Computed values

| compound | system | method | remark | result |
|---|---|---|---|---|
| SiCl2 on clean Ru(0001) | undissociated, 0.99 molecules/nm² | vdW-DF2 | at best metastable, as a reacted form is lower in r2SCAN+rVV10 | shortest Si-Ru bond length between adsorbate and surface 2.40 Å |
| adsorbed cyclo[CH(Si)CHCHCHCH] on the Ru/Si-terminated CsCl-type RuSi(110) surface | - | rev-vdW-DF2 | some starts fell apart, so it may be short-lived | minimum adsorbate–surface Si–Ru distance 2.39 Å; shortest Si_ads–Si_surf distance 2.46 Å; minimum adsorbate–surface C–Ru distance 2.28 Å; adsorbate Si–C bond length 1.97 Å; longest C–C bond in the adsorbed species 1.52 Å |